magnesium zinc sulfide MgZn$_5$S$_6$ (P3m1) by PET-OMAD-S (machine-learned potential) => cell volume per atom 19.7 A^3/atom